formula & symmetry & case & method & directionally averaged hole effective mass (harmonic mean) [m0] \\
\hline
monoclinic Zr4S7Se & Cm & nanosheet, 2 monolayers & rVV10 & 0.266 \\